Relaxed structures from a DFT study of these cases:
- an O vacancy with added H near the interface of SiO2 on relaxed Si0.25Ge0.75(001)
- an O vacancy near the interface of SiO2 on relaxed Si0.25Ge0.75(001)

They can include metastable forms and reference structures, such as a clean host or a free molecule. Learned potentials proposed many of the starting structures, and made any amorphous part.

A periodic cell (Ge70H5O71Si66, net moment 1 μB), relaxed in HSE06:
212
Lattice="11.2212 0 0 0 11.2212 0 0.0683 0.5976 30.4881" pbc="T T T"
O 10.607 5.536 0.154
O 11.175 0.364 0.348
O 3.58 11.133 0.442
Ge 6.682 1.171 0.498
Ge 1.704 7.419 0.528
O 5.364 9.302 0.472
Si 4.811 4.831 0.73
Si 6.689 6.391 0.758
Si 10.117 10.41 0.782
Si 0.983 1.539 0.851
Si 9.632 4.49 0.922
Si 5.876 8.374 1.726
Si 2.77 0.386 1.818
Ge 5.677 2.929 1.923
Ge 2.918 5.798 1.899
Ge 0.102 8.66 1.946
Ge 8.357 0.176 2.013
Ge 11.027 3.032 2.168
Ge 8.313 5.753 2.352
Ge 4.183 1.598 3.331
Ge 4.304 7.254 3.298
Ge 7.061 9.81 3.318
Ge 1.583 10.029 3.309
Ge 1.459 4.396 3.356
Ge 9.874 7.279 3.421
Ge 9.693 1.567 3.542
Ge 7.013 4.171 3.589
Si 2.907 8.611 4.74
Ge 5.59 11.288 4.683
Ge 0.032 0.111 4.751
Si 2.827 2.982 4.763
Ge 5.565 5.718 4.788
Ge 0.028 5.779 4.783
Si 8.476 8.593 4.829
Si 8.421 2.916 5.001
Ge 1.433 1.565 6.133
Ge 7.06 7.129 6.134
Ge 1.472 7.209 6.128
Si 4.228 9.948 6.148
Ge 6.985 1.46 6.199
Si 4.172 4.335 6.173
Si 9.853 4.358 6.195
Si 9.853 9.954 6.174
Ge 5.62 8.544 7.52
Ge 2.836 11.339 7.542
Ge 5.572 2.925 7.557
Ge 11.236 2.95 7.556
Ge 2.812 5.74 7.556
Ge 8.447 5.726 7.577
Ge 0.018 8.564 7.565
Ge 8.454 11.31 7.579
Ge 4.193 1.53 9.011
Ge 9.835 1.538 8.987
Ge 1.427 4.319 8.986
Ge 7.039 4.287 8.986
Ge 4.212 7.155 8.972
Ge 9.819 7.157 9
Ge 1.446 9.934 9.006
Ge 7.046 9.887 8.971
Si 2.817 2.945 10.382
Si 8.449 2.908 10.379
Ge 5.597 5.708 10.373
Ge 11.198 5.687 10.381
Si 2.837 8.528 10.393
Si 8.423 8.544 10.389
Ge 5.62 11.285 10.368
Ge 11.23 11.334 10.416
Ge 7.075 1.472 11.744
Si 4.183 4.309 11.738
Ge 1.416 7.099 11.749
Si 9.791 9.915 11.742
Ge 1.45 1.562 11.799
Si 9.806 4.278 11.752
Ge 7.017 7.14 11.764
Si 4.225 9.893 11.754
Ge 5.605 2.904 13.047
Ge 8.424 5.68 13.114
Ge 11.152 8.494 13.09
Ge 2.888 11.313 13.141
Ge 11.209 2.955 13.201
Ge 2.794 5.65 13.185
Ge 5.581 8.521 13.204
Ge 8.467 11.284 13.213
Ge 1.383 9.89 14.43
Ge 6.998 4.268 14.489
Ge 4.324 1.518 14.564
Ge 9.841 1.538 14.645
Ge 9.81 7.047 14.565
Ge 4.116 7.118 14.612
Ge 7.071 9.843 14.644
Ge 1.41 4.28 14.713
Si 8.393 2.979 15.928
Ge 5.477 5.556 15.855
Si 2.667 8.537 15.931
Si 2.804 2.736 15.988
Si 8.489 8.434 16.01
Ge 0.076 11.277 15.971
Ge 5.755 11.332 16.037
Ge 11.239 5.801 16.115
Ge 3.773 10.304 17.064
Si 2.025 0.78 17.152
Si 4.189 4.142 17.245
Si 10.274 9.489 17.154
Si 0.826 7.82 17.268
Si 7.224 1.562 17.362
Ge 9.689 4.371 17.403
H 6.082 6.824 17.583
Si 7.37 7.516 17.904
H 10.555 3.357 18.174
O 8.473 0.978 18.289
O 3.283 5.069 18.302
Si 5.502 2.648 18.518
H 3.99 9.911 18.527
O 6.898 8.866 18.729
O 9.825 9.974 18.678
O 1.871 0.832 18.812
O 1.066 7.674 18.909
O 4.408 1.522 19.009
Si 8.694 5.867 19.049
Si 9.091 11.216 19.418
O 0.883 5.166 19.499
Si 2.413 4.673 19.61
Si 2.961 1.604 19.73
O 9.96 6.663 19.712
O 2.414 3.101 19.81
O 6.024 3.379 19.863
Si 0.336 6.635 19.916
Si 6.83 9.469 20.212
O 7.978 5.059 20.284
O 7.817 10.733 20.302
O 10.153 0.707 20.433
O 5.327 9.907 20.656
Si 6.614 4.447 20.894
O 3.002 5.32 20.951
O 5.572 5.657 21.071
O 3.151 1.084 21.229
O 3.988 7.716 21.239
O 7.312 8.31 21.242
O 0.712 6.936 21.451
Si 4.163 6.167 21.638
Si 4.462 9.145 21.807
Si 10.584 11.523 21.95
O 10.029 10.019 22.151
O 6.811 3.652 22.279
O 3.144 9.937 22.258
O 0.947 11.5 22.277
Si 2.552 11.434 22.433
Si 6.971 8.22 22.821
O 9.872 1.302 22.994
Si 0.402 6.761 23.018
O 5.504 8.891 23.046
O 4.057 5.975 23.237
O 6.998 6.671 23.242
O 11.012 5.318 23.42
O 10.422 7.75 23.379
Si 9.691 9.157 23.464
O 8.095 9.015 23.652
Si 6.506 3.171 23.789
O 3.08 0.733 23.864
O 1.745 7.032 23.888
O 5.16 2.307 23.984
O 7.678 2.161 24.21
Si 9.256 1.931 24.341
Si 3.105 6.382 24.483
O 9.952 3.335 24.632
O 6.445 4.52 24.696
Si 10.146 4.914 24.728
Si 7.17 5.969 24.689
O 10.274 9.861 24.754
Si 4.103 1.467 24.878
O 8.747 5.709 24.893
O 2.788 5.059 25.34
O 3.893 7.43 25.431
O 9.484 0.972 25.616
O 3.232 2.514 25.732
O 6.507 7.012 25.75
O 4.803 11.667 25.944
Si 10.296 10.86 25.98
O 10.999 5.23 26.052
O 0.639 11.166 26.212
Si 3.241 3.959 26.421
Si 5.154 7.64 26.431
O 5.213 9.214 26.818
O 4.684 4.292 27.054
Si 4.531 10.646 27.193
O 9.661 10.143 27.282
O 2.926 10.504 27.344
Si 10.767 5.116 27.635
Si 1.482 11.156 27.583
O 2.244 3.933 27.67
O 4.974 6.793 27.801
O 9.265 5.612 27.995
O 1.523 1.454 28.075
O 11.003 3.587 28.164
Si 5.249 5.247 28.218
O 6.813 4.847 28.328
O 0.618 6.119 28.326
Si 1.258 2.976 28.491
Si 10.354 9.74 28.682
O 0.681 10.241 28.652
O 5.059 11.18 28.65
O 10.382 8.164 28.967
Si 8.087 5.474 29.087
Si 0.214 7.075 29.57
H 7.432 2.325 29.74
O 4.541 5.019 29.652
O 7.555 6.865 29.772
O 9.539 10.466 29.868
O 1.562 3.034 30.069
O 8.663 4.497 30.266
Si 5.102 11.341 30.288
H 2.776 9.026 30.464

A periodic cell (Ge70H5O71Si66, net moment 1 μB), relaxed in HSE06:
212
Lattice="11.2212 0 0 0 11.2212 0 0.0683 0.5976 30.4881" pbc="T T T"
O 10.566 5.569 0.106
O 11.147 0.318 0.365
O 3.589 11.122 0.446
Ge 6.685 1.173 0.495
Ge 1.673 7.418 0.48
O 5.378 9.297 0.463
Si 4.803 4.822 0.726
Si 6.685 6.38 0.736
Si 0.979 1.488 0.814
Si 10.095 10.374 0.83
Si 9.634 4.498 0.894
Si 5.887 8.371 1.717
Si 2.772 0.378 1.816
Ge 5.681 2.934 1.926
Ge 2.91 5.817 1.872
Ge 8.351 0.191 2.027
Ge 0.111 8.644 1.96
Ge 11.057 3.042 2.108
Ge 8.317 5.755 2.331
Ge 4.181 1.608 3.325
Ge 1.465 4.408 3.33
Ge 4.303 7.267 3.281
Ge 7.057 9.82 3.317
Ge 1.593 10.029 3.31
Ge 9.872 7.278 3.42
Ge 9.715 1.599 3.514
Ge 7.019 4.188 3.587
Ge 0.045 0.138 4.736
Si 2.924 8.627 4.74
Ge 5.596 11.307 4.678
Si 2.837 3.01 4.75
Ge 5.574 5.746 4.78
Ge 0.039 5.787 4.771
Si 8.486 8.617 4.819
Si 8.445 2.941 4.987
Ge 1.444 1.597 6.122
Ge 1.482 7.226 6.116
Ge 7.069 7.171 6.128
Si 4.24 9.976 6.146
Ge 7.002 1.486 6.182
Si 4.182 4.365 6.165
Si 9.868 4.385 6.192
Si 9.865 9.984 6.162
Ge 2.855 0.16 7.53
Ge 5.594 2.962 7.542
Ge 0.036 8.599 7.55
Ge 5.641 8.594 7.526
Ge 0.037 2.986 7.555
Ge 2.828 5.774 7.554
Ge 8.467 5.772 7.561
Ge 8.472 11.345 7.571
Ge 4.21 1.577 9.001
Ge 9.85 1.58 8.978
Ge 7.057 4.344 8.962
Ge 1.445 4.359 8.993
Ge 4.231 7.2 8.963
Ge 9.839 7.199 8.993
Ge 7.062 9.948 8.985
Ge 1.466 9.977 8.985
Si 2.848 2.993 10.387
Si 8.478 2.986 10.353
Ge 11.222 5.741 10.389
Ge 5.616 5.756 10.362
Si 2.866 8.588 10.377
Si 8.441 8.587 10.383
Ge 0.039 11.381 10.394
Ge 5.644 11.369 10.386
Ge 7.087 1.617 11.741
Si 4.212 4.37 11.746
Ge 1.458 7.159 11.739
Si 4.247 9.956 11.748
Si 9.82 9.969 11.711
Ge 1.471 1.609 11.791
Si 9.825 4.331 11.761
Ge 7.032 7.182 11.759
Ge 5.654 3.047 13.123
Ge 8.425 5.719 13.128
Ge 11.184 8.548 13.065
Ge 2.916 11.379 13.143
Ge 8.503 11.403 13.119
Ge 11.247 3.014 13.203
Ge 2.833 5.72 13.185
Ge 5.592 8.568 13.189
Ge 1.407 9.94 14.408
Ge 9.837 7.092 14.529
Ge 7.118 9.963 14.507
Ge 4.35 1.607 14.563
Ge 9.853 1.596 14.614
Ge 7.011 4.422 14.65
Ge 4.16 7.157 14.643
Ge 1.449 4.35 14.712
Si 2.672 8.576 15.914
Si 8.525 8.575 15.87
Ge 0.103 11.343 15.925
Si 2.886 2.866 16.019
Si 8.426 2.996 15.962
Ge 5.778 11.363 15.97
Ge 11.233 5.826 16.111
Ge 5.601 5.855 16.143
Ge 3.795 10.355 17.006
Si 2.06 0.854 17.101
Si 6.619 7.897 17.059
Si 10.316 9.525 17.091
Si 0.824 7.835 17.246
Si 7.212 1.552 17.342
Ge 9.857 4.241 17.449
Si 4.255 4.271 17.381
H 10.857 3.207 17.994
O 8.408 0.917 18.306
Si 5.53 2.648 18.549
O 3.279 5.069 18.475
H 7.756 6.297 18.495
H 4.014 10.005 18.479
O 6.594 8.45 18.601
O 9.89 9.963 18.622
O 1.853 0.821 18.756
O 0.999 7.695 18.896
O 4.353 1.583 18.97
Si 8.816 5.538 19.197
Si 9.025 11.096 19.378
O 0.878 5.213 19.642
Si 2.915 1.584 19.71
Si 2.373 4.631 19.746
O 9.918 6.608 19.744
O 2.291 3.05 19.857
O 6.177 3.157 19.943
Si 0.298 6.693 19.957
Si 6.714 9.158 20.038
O 7.744 10.39 20.073
O 9.998 0.612 20.465
O 8.121 4.807 20.48
O 5.262 9.695 20.546
Si 6.692 4.247 20.994
O 2.982 5.157 21.132
O 5.583 5.42 21.06
O 7.207 8.032 21.102
O 3.15 0.985 21.173
O 4.002 7.524 21.288
O 0.632 7.135 21.47
Si 4.223 5.982 21.706
Si 4.446 8.999 21.768
Si 10.555 11.455 21.949
O 3.148 9.832 22.214
O 9.999 9.959 22.177
O 0.94 11.406 22.205
O 6.856 3.494 22.398
Si 2.55 11.335 22.38
Si 6.94 8.001 22.697
O 9.922 1.249 23.025
O 5.537 8.79 22.973
Si 0.491 6.9 23.058
O 6.884 6.477 23.206
O 4.2 5.816 23.312
O 11.003 5.492 23.391
O 8.137 8.682 23.493
Si 9.66 9.152 23.521
O 10.75 8.005 23.708
O 3.09 0.656 23.806
O 1.919 6.988 23.792
Si 6.577 3.036 23.914
O 5.203 2.211 24.056
O 7.728 1.994 24.347
Si 9.338 1.956 24.351
O 9.851 3.461 24.355
Si 3.195 6.298 24.487
Si 10.13 4.996 24.656
Si 7.167 5.904 24.696
O 6.57 4.398 24.81
O 9.723 10.094 24.788
Si 4.083 1.377 24.867
O 8.765 5.831 24.868
O 2.789 5.007 25.35
O 3.924 7.377 25.439
O 9.823 1.236 25.717
O 3.203 2.442 25.692
O 6.51 6.961 25.745
O 4.75 11.572 25.944
O 10.972 5.14 26.017
Si 10.249 10.932 26.016
O 0.638 10.804 26.135
Si 3.219 3.877 26.407
Si 5.171 7.584 26.449
O 5.214 9.152 26.864
O 4.651 4.198 27.076
Si 4.515 10.58 27.218
O 9.596 10.315 27.361
O 2.913 10.432 27.398
Si 1.437 11.034 27.526
O 2.188 3.845 27.622
Si 10.73 5.077 27.603
O 1.345 1.383 27.84
O 4.975 6.715 27.8
O 9.228 5.58 27.956
O 10.948 3.559 28.162
Si 5.228 5.169 28.224
O 6.793 4.777 28.337
O 0.577 6.097 28.278
Si 1.184 2.875 28.402
Si 10.306 9.758 28.701
O 0.644 10.23 28.685
O 5.056 11.162 28.65
O 10.345 8.161 28.866
Si 8.067 5.439 29.068
Si 0.174 7.083 29.501
H 7.436 2.321 29.736
O 4.521 4.967 29.661
O 7.534 6.836 29.741
O 9.502 10.392 29.942
O 1.568 2.855 29.962
O 8.662 4.484 30.253
Si 5.109 11.336 30.287
H 2.747 9.032 30.428

A periodic cell (Ge70H5O71Si66, charge -1), relaxed in r2SCAN:
212
Lattice="11.2212 0 0 0 11.2212 0 0.0683 0.5976 30.4881" pbc="T T T"
O 10.582 5.564 0.096
O 11.159 0.322 0.341
O 3.585 11.128 0.415
Ge 6.691 1.165 0.493
Ge 1.69 7.419 0.495
O 5.377 9.297 0.453
Si 4.81 4.823 0.696
Si 6.692 6.387 0.725
Si 0.987 1.498 0.798
Si 10.105 10.377 0.819
Si 9.638 4.493 0.878
Si 5.888 8.37 1.714
Si 2.776 0.374 1.801
Ge 5.678 2.929 1.909
Ge 2.922 5.801 1.871
Ge 8.357 0.175 2.027
Ge 0.11 8.641 1.958
Ge 11.053 3.032 2.099
Ge 8.318 5.741 2.32
Ge 4.188 1.59 3.317
Ge 1.465 4.392 3.329
Ge 4.313 7.25 3.285
Ge 7.059 9.807 3.32
Ge 1.597 10.02 3.306
Ge 9.874 7.258 3.418
Ge 9.723 1.582 3.515
Ge 7.021 4.175 3.578
Ge 0.047 0.117 4.745
Si 2.921 8.605 4.74
Ge 5.596 11.289 4.688
Si 2.835 2.982 4.75
Ge 5.579 5.721 4.79
Ge 0.039 5.767 4.778
Si 8.484 8.589 4.824
Si 8.441 2.92 4.983
Ge 1.448 1.569 6.135
Ge 7.074 7.136 6.146
Ge 1.484 7.202 6.124
Ge 7.006 1.463 6.191
Si 4.184 4.335 6.171
Si 9.866 4.356 6.2
Si 4.239 9.947 6.155
Si 9.866 9.954 6.17
Ge 5.636 8.555 7.538
Ge 5.592 2.927 7.557
Ge 0.03 2.952 7.567
Ge 2.828 5.742 7.562
Ge 8.468 5.73 7.589
Ge 0.034 8.565 7.565
Ge 2.851 11.344 7.552
Ge 8.468 11.312 7.582
Ge 4.214 1.535 9.019
Ge 9.848 1.539 8.996
Ge 1.443 4.324 8.999
Ge 7.055 4.293 8.994
Ge 4.228 7.158 8.984
Ge 9.846 7.158 9.016
Ge 1.46 9.935 9.013
Ge 7.061 9.903 8.994
Si 8.469 2.918 10.391
Si 2.84 2.953 10.394
Ge 5.614 5.713 10.387
Ge 11.234 5.697 10.414
Si 2.858 8.538 10.409
Si 8.438 8.542 10.399
Ge 0.023 11.334 10.425
Ge 5.642 11.311 10.403
Ge 7.091 1.513 11.788
Ge 1.468 1.567 11.804
Si 4.205 4.317 11.764
Si 9.826 4.286 11.774
Ge 1.463 7.107 11.793
Ge 7.034 7.139 11.784
Si 4.247 9.903 11.777
Si 9.806 9.915 11.752
Ge 5.638 2.961 13.115
Ge 8.433 5.675 13.144
Ge 11.163 8.491 13.106
Ge 11.238 2.96 13.217
Ge 2.86 5.672 13.243
Ge 5.596 8.519 13.229
Ge 2.905 11.331 13.161
Ge 8.473 11.282 13.221
Ge 1.396 9.896 14.428
Ge 4.343 1.544 14.588
Ge 9.853 1.534 14.635
Ge 6.978 4.356 14.599
Ge 9.785 7.075 14.584
Ge 1.443 4.292 14.729
Ge 4.216 7.095 14.714
Ge 7.105 9.82 14.662
Si 8.405 2.966 15.919
Si 2.681 8.532 15.925
Si 2.871 2.808 16.041
Ge 0.071 11.269 15.967
Ge 5.76 11.309 16.029
Ge 11.229 5.793 16.1
Si 8.411 8.36 16.088
Ge 5.727 5.8 16.178
Si 2.019 0.813 17.138
Si 10.234 9.465 17.13
Ge 3.757 10.32 17.054
Si 0.813 7.819 17.233
Si 7.212 1.545 17.343
Si 4.241 4.272 17.34
Ge 9.711 4.332 17.402
Si 6.982 7.245 17.886
H 10.623 3.327 18.13
O 8.429 0.945 18.312
O 3.23 5.091 18.413
Si 5.513 2.655 18.531
O 6.947 8.858 18.51
H 3.966 9.942 18.52
H 5.747 6.884 18.69
O 9.88 9.978 18.672
O 1.837 0.823 18.803
O 1.023 7.682 18.881
O 4.351 1.571 18.969
Si 8.598 5.818 18.979
Si 9.069 11.167 19.415
O 0.794 5.204 19.59
O 9.852 6.706 19.597
Si 2.917 1.618 19.713
Si 2.317 4.675 19.687
O 2.301 3.09 19.842
O 6.167 3.151 19.936
Si 0.22 6.696 19.886
Si 6.816 9.342 20.033
O 7.988 5.01 20.291
O 7.816 10.589 20.278
O 10.103 0.694 20.45
O 5.311 9.783 20.514
Si 6.664 4.324 20.907
O 5.491 5.422 21.019
O 7.239 8.114 21.038
O 2.88 5.265 21.079
O 3.169 1.069 21.2
O 3.993 7.591 21.212
O 0.531 7.133 21.414
Si 4.158 6.045 21.641
Si 4.473 9.051 21.7
Si 10.598 11.506 21.942
O 3.176 9.878 22.171
O 10.031 10.007 22.154
O 0.974 11.442 22.239
O 6.927 3.601 22.331
Si 2.585 11.375 22.378
Si 6.954 8.036 22.627
O 5.542 8.803 22.924
O 9.953 1.29 23.031
Si 0.453 6.913 23.003
O 6.912 6.503 23.124
O 4.175 5.882 23.256
O 10.99 5.495 23.365
O 8.131 8.725 23.453
Si 9.658 9.186 23.481
O 1.889 7.024 23.73
O 10.722 8.014 23.68
O 3.13 0.661 23.819
Si 6.591 3.1 23.826
O 5.207 2.277 23.976
O 7.72 2.037 24.279
Si 9.329 1.986 24.342
O 9.846 3.489 24.408
Si 3.169 6.348 24.435
Si 10.126 5.035 24.648
Si 7.165 5.949 24.628
Si 4.124 1.435 24.834
O 6.565 4.444 24.755
O 9.72 10.116 24.763
O 8.762 5.878 24.851
O 2.771 5.056 25.31
O 3.891 7.425 25.404
O 9.772 1.25 25.72
O 3.226 2.493 25.655
O 6.49 7.009 25.666
O 4.813 11.658 25.933
O 10.99 5.213 25.998
Si 10.238 10.951 25.993
O 0.633 10.851 26.099
Si 3.226 3.93 26.366
Si 5.161 7.63 26.389
O 5.221 9.201 26.8
O 4.665 4.264 27.019
Si 4.538 10.633 27.175
O 9.609 10.308 27.341
O 2.93 10.492 27.328
Si 1.448 11.074 27.483
O 2.212 3.881 27.602
Si 10.752 5.121 27.583
O 1.353 1.42 27.814
O 4.991 6.773 27.758
O 9.249 5.627 27.939
O 10.963 3.596 28.134
Si 5.243 5.223 28.178
O 6.808 4.822 28.292
O 0.611 6.12 28.275
Si 1.201 2.913 28.381
O 0.671 10.252 28.647
O 5.067 11.171 28.632
Si 10.333 9.771 28.683
O 10.372 8.175 28.872
Si 8.081 5.469 29.042
Si 0.201 7.094 29.509
O 4.533 5.002 29.616
H 7.451 2.31 29.737
O 7.549 6.862 29.728
O 1.575 2.879 29.947
O 9.519 10.408 29.919
O 8.668 4.495 30.22
Si 5.114 11.338 30.272
H 2.761 9.038 30.448

A periodic cell (Ge70H5O71Si66, charge -1), relaxed in r2SCAN:
212
Lattice="11.2212 0 0 0 11.2212 0 0.0683 0.5976 30.4881" pbc="T T T"
O 10.586 5.557 0.101
O 11.146 0.324 0.354
O 3.577 11.135 0.434
Ge 6.679 1.18 0.5
Ge 1.68 7.428 0.489
O 5.376 9.308 0.455
Si 4.802 4.829 0.716
Si 6.684 6.396 0.729
Si 0.976 1.497 0.815
Si 10.092 10.381 0.836
Si 9.635 4.5 0.89
Si 5.886 8.384 1.719
Si 2.77 0.387 1.819
Ge 5.679 2.945 1.929
Ge 2.916 5.822 1.879
Ge 8.35 0.196 2.037
Ge 0.11 8.652 1.966
Ge 11.053 3.045 2.11
Ge 8.317 5.761 2.324
Ge 4.183 1.61 3.33
Ge 1.462 4.414 3.336
Ge 4.31 7.272 3.291
Ge 7.053 9.828 3.328
Ge 1.594 10.036 3.318
Ge 9.872 7.278 3.426
Ge 9.718 1.603 3.526
Ge 7.022 4.2 3.592
Ge 5.597 0.095 4.697
Ge 0.049 0.143 4.754
Si 2.837 3.012 4.759
Ge 0.041 5.793 4.785
Ge 5.58 5.752 4.8
Si 2.925 8.631 4.752
Si 8.488 8.62 4.829
Si 8.446 2.949 4.996
Ge 1.45 1.602 6.141
Ge 1.485 7.232 6.133
Ge 7.007 1.496 6.201
Si 4.184 4.368 6.181
Si 9.871 4.388 6.21
Ge 7.079 7.172 6.152
Si 4.242 9.98 6.164
Si 9.867 9.986 6.179
Ge 5.647 8.597 7.545
Ge 2.859 0.163 7.557
Ge 0.04 2.991 7.576
Ge 5.598 2.967 7.567
Ge 2.831 5.779 7.575
Ge 8.476 5.771 7.592
Ge 0.04 8.602 7.573
Ge 8.476 11.351 7.591
Ge 4.218 1.58 9.029
Ge 9.854 1.585 9.002
Ge 7.061 4.342 8.997
Ge 1.447 4.366 9.017
Ge 4.242 7.2 8.985
Ge 9.851 7.2 9.024
Ge 7.068 9.949 9.006
Ge 1.468 9.979 9.015
Si 2.852 3.002 10.411
Si 8.481 2.977 10.394
Ge 11.235 5.744 10.43
Ge 5.625 5.762 10.396
Si 2.878 8.588 10.402
Si 8.446 8.587 10.409
Ge 0.035 11.386 10.424
Ge 5.655 11.368 10.413
Si 9.823 9.965 11.746
Ge 1.472 1.619 11.812
Ge 7.099 1.591 11.789
Si 9.822 4.341 11.801
Si 4.225 4.369 11.78
Ge 1.491 7.156 11.778
Ge 7.045 7.184 11.799
Si 4.26 9.955 11.778
Ge 5.672 3.046 13.15
Ge 11.201 8.541 13.08
Ge 11.249 3.02 13.233
Ge 2.871 5.724 13.248
Ge 8.428 5.728 13.188
Ge 5.607 8.574 13.233
Ge 2.922 11.389 13.158
Ge 8.497 11.362 13.194
Ge 1.411 9.953 14.414
Ge 4.349 1.616 14.582
Ge 9.848 1.606 14.644
Ge 9.844 7.132 14.56
Ge 7.112 9.93 14.617
Ge 1.451 4.358 14.747
Ge 6.978 4.441 14.695
Ge 4.196 7.173 14.719
Si 2.675 8.596 15.927
Ge 0.103 11.35 15.937
Si 8.43 3.026 15.983
Si 8.508 8.52 15.969
Ge 5.759 11.378 16.004
Si 2.884 2.874 16.051
Ge 11.221 5.827 16.134
Ge 5.653 5.892 16.234
H 8.226 5.983 16.605
Ge 3.777 10.375 17.03
Si 2.045 0.859 17.12
Si 10.32 9.526 17.082
Si 0.834 7.845 17.248
Si 7.205 1.57 17.347
Si 4.241 4.315 17.393
Ge 9.779 4.323 17.495
Si 7.418 7.063 17.5
H 10.771 3.277 18.078
O 8.386 0.906 18.312
O 3.248 5.107 18.495
O 6.65 8.327 18.469
H 3.991 10.021 18.497
Si 5.524 2.686 18.552
O 9.941 9.981 18.626
O 1.849 0.797 18.784
O 1.016 7.735 18.904
O 4.341 1.629 18.999
Si 8.673 5.795 19.101
Si 9.003 11.067 19.368
O 0.812 5.259 19.636
Si 2.888 1.626 19.709
Si 2.3 4.656 19.733
O 9.879 6.735 19.737
O 2.204 3.07 19.796
O 6.207 3.18 19.942
Si 0.255 6.752 19.947
Si 6.72 9.04 19.898
O 7.735 10.301 20.021
O 8.014 5.028 20.414
O 5.257 9.59 20.415
O 9.946 0.604 20.478
Si 6.661 4.337 20.954
O 5.478 5.435 21.025
O 7.198 7.955 21.034
O 3.131 1.09 21.202
O 2.883 5.128 21.161
O 3.873 7.517 21.263
O 0.604 7.178 21.472
Si 4.126 5.983 21.689
Si 4.423 8.982 21.666
Si 10.542 11.446 21.941
O 3.167 9.879 22.123
O 10.003 9.945 22.183
O 0.933 11.405 22.184
O 6.866 3.592 22.373
Si 2.548 11.361 22.354
Si 6.916 7.971 22.619
O 5.508 8.761 22.881
O 9.926 1.237 23.04
Si 0.461 6.913 23.05
O 6.857 6.458 23.177
O 4.163 5.831 23.302
O 10.994 5.485 23.374
O 8.096 8.668 23.437
Si 9.618 9.137 23.512
O 10.704 7.987 23.737
O 3.08 0.641 23.807
O 1.885 7.016 23.8
Si 6.558 3.076 23.867
O 5.178 2.246 24.005
O 7.7 2.014 24.29
Si 9.31 1.958 24.341
O 9.84 3.459 24.376
Si 3.168 6.323 24.479
Si 10.118 5.003 24.643
Si 7.149 5.915 24.673
Si 4.079 1.399 24.837
O 6.549 4.409 24.814
O 9.646 10.077 24.792
O 8.751 5.841 24.852
O 2.766 5.035 25.356
O 3.906 7.403 25.429
O 9.755 1.228 25.722
O 3.195 2.46 25.672
O 6.5 6.981 25.724
O 4.766 11.61 25.927
O 10.97 5.164 26.003
Si 10.198 10.923 26.005
O 0.594 10.81 26.109
Si 3.212 3.893 26.395
Si 5.161 7.605 26.43
O 5.204 9.176 26.847
O 4.649 4.214 27.058
Si 4.506 10.61 27.192
O 2.896 10.467 27.345
O 9.572 10.303 27.366
Si 1.412 11.05 27.491
O 2.189 3.854 27.62
Si 10.732 5.105 27.59
O 1.31 1.399 27.814
O 4.968 6.737 27.788
O 9.23 5.614 27.943
O 10.941 3.587 28.161
Si 5.226 5.188 28.206
O 6.794 4.8 28.319
O 0.588 6.12 28.266
Si 1.174 2.889 28.395
O 5.034 11.177 28.638
Si 10.3 9.763 28.704
O 0.639 10.238 28.663
O 10.341 8.166 28.887
Si 8.068 5.461 29.055
Si 0.188 7.092 29.507
O 4.519 4.975 29.646
H 7.438 2.327 29.744
O 7.537 6.86 29.73
O 9.496 10.404 29.943
O 1.566 2.857 29.955
O 8.661 4.498 30.238
Si 5.101 11.349 30.278
H 2.749 9.047 30.438
